Calculated properties

Within r2SCAN, Na3Ni2O6Sb (space group No. 12) is found to have a site magnetic moment (max.) of 1.64 μB, a spontaneous magnetization of 0.00 T and an energy advantage of parallel spin alignment over the best alternative arrangement of -3 meV per magnetic atom.
Within r2SCAN+rVV10, CsO3Ru (space group No. 187) is found to have a site magnetic moment (max.) of 0.53 μB and a spontaneous magnetization of 0.14 T.
Within r2SCAN+U, F6Li3Ni (space group No. 12) (remark: the magnetic order is undecided) is found to have a net magnetic moment μ of 0.10 μ_B/atom.
manganese disulphide (space group No. 58) was studied in r2SCAN+rVV10, where its mass density equals 3.56 g cm⁻³, its E_coh equals 3.91 eV per atom and its DOS at EF equals 0.026 per eV per atom. As measured, MnS2 (hauerite (pyrite type), Pa-3) has a density of 3.463 g/cm³ (natural mineral, specific gravity).